DFT results

We ran r2SCAN on Li2TiTaIr2Ga2 (P-4m2) and found that its computed band gap in the presence of spin-orbit coupling is 0.00 eV. When BaAu3 (Pmmm) is calculated with r2SCAN, the 450 nm reflectance is 43 %, the 550 nm reflectance is 47 %, the 633 nm reflectance is 46 % and the 650 nm reflectance is 46 %. We ran r2SCAN on AuMg3Rh2 (No. 123) and found that its mean Bader charge on magnesium atoms is 1.59 e, its mean Bader charge on rhodium atoms is -1.68 e and its mean Bader charge on gold atoms is -1.43 e. We ran r2SCAN+rVV10 on Y2ZnBi4 (P-4m2) and found that its ε_1 at 633 nm is 4.2 and its ε_2 at 633 nm is 18. We ran r2SCAN on CuHfMgZn (No. 216) and found that its modulus of rigidity (G) is 55.4 GPa, its elastic modulus (E) is 141 GPa, its ν is 0.28, its calculated density is 8.45 g cm⁻³, its hydrostatic bulk modulus is 105 GPa and its universal anisotropy is 1.0. We ran r2SCAN on CuGa2LaRh (No. 129) and found that its V/N is 18.5 Å3/atom. When La2N3OTa (No. 71) is calculated with r2SCAN, the distance between the nearest tantalum and oxygen atoms is 1.99 Å, the distance between the nearest tantalum and nitrogen atoms is 2.03 Å and the distance between the nearest lanthanum and nitrogen atoms is 2.39 Å. We ran r2SCAN on ordered Cs0.5Na0.5ZnP (No. 164) and found that its energy above the convex hull is 0.0 meV/atom, its cohesive energy of the solid is 2.46 eV per atom and its calculated density is 4.03 g cm⁻³.